Calculated properties

hybrid DFT (HSE06) gives an N atom (bonded to 1 Si at 1.77 Å and 3 Ga at 1.93 to 2.00 Å; bonded to the added Si; 1.6 Å into the GaN from the interface at the Ga face (0001) of GaN) at a Ga dangling bond (backed by three N) with Si in place of the Ga (charge +1; spin moment 1 μB; 0.9 Å into the GaN from the interface at the Ga face (0001) of GaN) in a stack of SiO2 on the polar faces of GaN (remark: one small model of the interface) a q_IAO(N) in the ground state of -0.92 e.
hybrid DFT (HSE06) gives an N atom (bonded to 1 Si at 1.89 Å and 3 Ga at 1.95 to 1.98 Å; bonded to the added Si; 1.6 Å into the GaN from the interface at the Ga face (0001) of GaN) at a Ga dangling bond (backed by three N) with Si in place of the Ga (charge 0; 0.7 Å into the GaN from the interface at the Ga face (0001) of GaN) in a stack of Al2SiO5-on-GaN heterostructure with (0001) substrate orientation (remark: one small model of the interface) a q_IAO(N) in the ground state of -0.87 e.